| Formula | System | Theory | Remark | Result |
|---|---|---|---|---|
| the reaction CCCHO* → CCCO* + H* on Rh(211) | - | harmonic transition-state theory on RPBE//rev-vdW-DF2 | - | lg(k$_{fwd}$/s⁻¹) at 200 °C 12.5; lg(k$_{fwd}$/s⁻¹) at 300 °C 12.6; lg(k$_{fwd}$/s⁻¹) at 400 °C 12.8; common logarithm of the rate constant of the back reaction in s⁻¹ per site, at 300 °C and unit coverages 5.3 |
| an isolated pair of neutral He and Mn atoms | lowest electronic state found, relative to the separate atoms | scalar-relativistic MP2 | not checked against measurements | interaction energy at a separation of 0.25 Å 749.7 eV; interaction energy at a separation of 0.3 Å 493.6 eV; interaction energy at a separation of 0.35 Å 335.3 eV; interaction energy at a separation of 0.4 Å 234.7 eV; interaction energy at a separation of 0.45 Å 169.2 eV; interaction energy at a separation of 0.5 Å 125.2 eV |